First-principles data

Sc2Ti3Ni4CuSn4Sb (Imm2) | r2SCAN meta-GGA | shear modulus: 71 GPa | Young's modulus: 179 GPa
Ac4AsS3 (Cmmm) | r2SCAN meta-GGA | shear modulus: 39 GPa | Young's modulus: 100 GPa
Cu3PSe2S2 (Pmn21) | r2SCAN+rVV10 | shear modulus: 34 GPa | Young's modulus: 90 GPa
Fe5O6 (P21/c) | r2SCAN+U | shear modulus: 56 GPa | Young's modulus: 152 GPa
zinc-blende InSb | r2SCAN+rVV10 | shear modulus: 22 GPa | Young's modulus: 58 GPa; vs observed: shear modulus = 23 GPa (isotropic average), Young's modulus = 61.9 GPa (zincblende, isotropic polycrystal average)
wurtz-stannite Cu2MgSiSe4 | r2SCAN meta-GGA | shear modulus: 26 GPa | Young's modulus: 68 GPa
HgReO4 (P-1) | r2SCAN+rVV10 | shear modulus: 12 GPa | Young's modulus: 32 GPa
BeSi2S (R3m) | r2SCAN meta-GGA | shear modulus: 61 GPa | Young's modulus: 148 GPa
In3AsSe3 (Cm) | r2SCAN+rVV10 | shear modulus: 17 GPa | Young's modulus: 43 GPa
K2HgZn2GeTe6 (C2/c) | r2SCAN+rVV10 | shear modulus: 9 GPa | Young's modulus: 24 GPa
ordered In0.25Ga0.75As (I-42m) | r2SCAN meta-GGA | shear modulus: 42 GPa | Young's modulus: 104 GPa
CaFeH3 (Pm-3m) | r2SCAN meta-GGA | shear modulus: 73 GPa | Young's modulus: 177 GPa
Pr2Co2Al (C2/c) | r2SCAN meta-GGA | shear modulus: 24 GPa | Young's modulus: 65 GPa
SnGe2N2 (Cmc21) | r2SCAN meta-GGA | shear modulus: 55 GPa | Young's modulus: 131 GPa
CuSc2InS4 (R3m) | r2SCAN meta-GGA | shear modulus: 32 GPa | Young's modulus: 82 GPa
SmFeO3 (R3c) | r2SCAN+U | shear modulus: 77 GPa | Young's modulus: 198 GPa